crystal  symmetry  theory  remark  relative energy vs. Amm2 ordering [meV per atom]
Nb$_{3}$VAu$_{2}$  C2/m  MS-B86bl  doubtful: it includes the strain energy of another functional's geometry  1.508